PBE run on Fe5SiB2 [#140] finished: ΔHf = -0.36 eV atom⁻¹
r²SCAN run on LiRhZn2 [#225] finished: ΔHf = -0.42 eV atom⁻¹
r²SCAN run on AgNiF3 [#148] finished: ΔHf = -1.79 eV atom⁻¹
r²SCAN run on KSrP [#194] finished: ΔHf = -0.63 eV atom⁻¹
r2SCAN+U run on Ra2MnSiO6 [#26] finished: ΔHf = -2.82 eV atom⁻¹
r²SCAN run on Sr2CrSbO6 [R-3] finished: ΔHf = -2.56 eV atom⁻¹
r2SCAN+U run on Na2NiFe2O5 [#11] finished: ΔHf = -1.68 eV atom⁻¹
r²SCAN run on Ac3BiO6 [#156] finished: ΔHf = -3.00 eV atom⁻¹
r²SCAN run on LiNiSb [#216] finished: ΔHf = -0.36 eV atom⁻¹
r2SCAN+rVV10 run on Ta2NSe2 [#164] finished: ΔHf = -1.00 eV atom⁻¹
r²SCAN run on Mg2OsN4 [#122] finished: ΔHf = -0.28 eV atom⁻¹
r2SCAN+U+rVV10 run on ScVO3 [Cc] finished: ΔHf = -3.21 eV atom⁻¹
r²SCAN run on inverse Heusler Fe2NiSi finished: ΔHf = -0.30 eV atom⁻¹
r2SCAN+U run on La2NiGaO6 [C2/m] finished: ΔHf = -2.74 eV atom⁻¹
r²SCAN run on Li3Sc2Nb2C3 [#164] finished: ΔHf = -0.47 eV atom⁻¹
r2SCAN+rVV10 run on RbLu3O5 [#160] finished: ΔHf = -3.42 eV atom⁻¹
PBE run on petedunnite (CaZnSi2O6) finished: ΔHf = -2.60 eV atom⁻¹
r²SCAN run on CuAlS2 [#33] finished: ΔHf = -0.96 eV atom⁻¹
r2SCAN+rVV10 run on La2C [#164] finished: ΔHf = -0.22 eV atom⁻¹
r²SCAN run on YCuW2O8 [#2] finished: ΔHf = -2.46 eV atom⁻¹
r2SCAN+U run on FeRuF6 [#148] finished: ΔHf = -2.23 eV atom⁻¹
r²SCAN run on BaPd [#63] finished: ΔHf = -0.58 eV atom⁻¹
PBE run on Fe2Se3 [#12] finished: ΔHf = -0.27 eV atom⁻¹
r²SCAN run on Ni7Os6Be16 [#225], no spin finished: ΔHf = -0.27 eV atom⁻¹